Simulation summary

Q: What does HSE06 give for an O vacancy holding one H (charge 0; as H on metal; the missing O was bonded to 2 In and 1 Ga; nearest metals Ga at 1.9 Å, In at 2.3 Å, Zn at 2.7 Å, In at 2.7 Å and In at 3.6 Å) in InGaZnO4 (amorphous, quench rate = 270 K/ps) (remark: not checked against measurements; a learned potential made the glass; it may ionize in a larger cell)?
A: The energy with respect to the mean of the two adjacent charge states (positive means this state is never stable) is 1.03 eV.